First-principles data

| Crystal | Space group | System | measured | Functional | Remark | Result |
|---|---|---|---|---|---|---|
| Te2MoO9 | Cmmm | - | - | PET-MAD-S 1.6 (machine-learned potential) | - | atomic volume 14.6 Å^3/atom |
| CdZn4Te5 | I-4m2 | +1.5% biaxial strain in the (001) plane | - | DFT (PBE) | - | atomic volume 31.2 Å^3/atom |
| BiI | P6_3/mmc | - | BiI (C2/m): formation enthalpy -13.33 kcal/mol (298 K) | PET-OMat-S (machine-learned potential) | doubtful: it includes the strain energy of another functional's geometry | heat of formation 0.33 eV/atom |
| Pb3HfZr2O9 | Cmmm | - | - | r2SCAN meta-GGA | doubtful | directionally averaged hole effective mass (harmonic mean) 0.549 m_0 |
| MnAu | C2/m | -1% isotropic strain within the (100) plane | unstrained MnAu (distorted CsCl type, P4/mmm): ordered moment 3.5 μB (for Mn) | DFT (PBEsol) | - | DOS within ~0.4 eV of EF 0.776 states/eV per atom; maximum spin magnetic moment on a single atom 3.440 Bohr magnetons |
| K3NbO8 | I-42m | - | - | RPBE | - | theoretical E_gap 2.88 eV |
| Ge2SiC | Pmm2 | - | - | r2SCAN meta-GGA | - | theoretical E_gap 0.00 eV |
| CdSiSeTe2 | R3m | -3.6% isotropic strain within the (0001) plane | - | rVV10 | doubtful | total energy per atom referenced to zero strain 20.61 meV per atom |
| Ag3Cu3In2 | Pmm2 | +1% uniaxial strain along [100] | - | DFT (PBEsol) | - | unit cell dimension a 2.941 Å; cell parameter along the b axis 8.623 Å; c-axis length 5.191 Å; mass density 9.382 g cm⁻³; mean nearest-neighbour (NN) spacing 2.677 Å; shortest Ag nearest-neighbour distance 2.614 Å |
| Co2Os2O7 | Fd-3m | - | - | PBE+U | - | atomic volume 11.3 Å^3/atom |
| InGa4AlP6 | Cm | +0.5% isotropic strain within the (100) plane | - | DFT (PBEsol) | doubtful | CBM effective mass 0.23 m_0 |
| HfVSe4 | Cmmm | - | - | PET-OMat-S (machine-learned potential) | - | atomic volume 23.8 Å^3/atom |
| rock-salt BaO | Fm-3m | at 4 GPa | BaO (phase not stated) at ambient pressure: electron mass 0.59 m_e (600 K, Hall mobility) | DFT-LDA | - | CBM effective mass 0.45 m_0 |
| tetragonal PbTiO3 | - | -0.5% isotropic strain within the (110) plane | unstrained PbTiO3 (tetragonal, P4mm): highest zone-centre phonon 794 cm⁻¹ (single crystal, A1(LO3) mode, Raman) | DFT (PBEsol) | without LO-TO splitting | top zone-centre optical mode 647 cm⁻¹ |
| Ga2NP | P-3m1 | - | - | DFT (PBEsol) | - | atomic volume 12.9 Å^3/atom |
| L12 AuTi3 | - | - | - | DFT (PBEsol) | - | incompressibility 147 GPa |
| cubic WO3 | - | uniaxial ε_[001] = +2%, ε⊥ = 0 | - | DFT (PBEsol) | - | frequency of the lowest Γ-point optical mode (negative values denote imaginary frequencies) -354.8 cm⁻¹ |
| ordered Mg0.75Zn0.25O | Cmmm | -3% isotropic strain within the (001) plane | - | HSE06@PBE | - | theoretical minimum direct band gap 5.689 eV |
| RhPt | R-3m | +3.38% shear strain between [0001] and [11-20] | - | RPBE | - | DOS within ~0.2 eV of EF 1.867 states/eV per atom; ⟨vF⟩ 3.896 10⁵ m/s; total energy per atom referenced to zero strain 4.934 meV per atom; shear stress 3.142 GPa |
| Ga4TeSe2S | R3m | - | - | PBE+D3(BJ) | - | unit cell dimension a 3.814 Å; c-axis length 47.47 Å; mass density 4.968 g cm⁻³; mean nearest-neighbour (NN) spacing 2.466 Å; shortest S nearest-neighbour distance 2.413 Å; maximum first-shell S–neighbour separation r_max 2.413 Å |
| RuCoAl2 | P4/mmm | - | - | DFT (PBEsol) | - | Debye characteristic temperature from elastic data 578.6 K |
| HfNbTi2O8 | C222 | - | - | DFT (PBEsol) | - | mass density 5.531 g cm⁻³; mean nearest-neighbour (NN) spacing 1.976 Å; unit cell dimension a 5.500 Å; cell parameter along the b axis 9.843 Å; c-axis length 5.493 Å; mean distance d_avg of the 6 nearest atoms from the Nb site 1.985 Å |
| TiMoN | R3m | using the TiMoC cell parameters | - | DFT (PBE) | - | DOS within ~0.2 eV of EF 0.579 states/eV per atom; ⟨vF⟩ 3.407 10⁵ m/s; orientationally averaged unscreened plasma frequency 3.890 eV; ħω_p,ab 3.988 eV; intraband plasma energy for polarisation parallel to the c axis 3.686 eV; direction-averaged resistivity scaling figure of merit (ρ0λ) 12.28 10⁻¹⁶ Ω m² |
| Mg6GaSn | P4/mmm | - | - | SevenNet-0 (machine-learned potential) | without LO-TO splitting | top zone-centre optical mode 219 cm⁻¹ |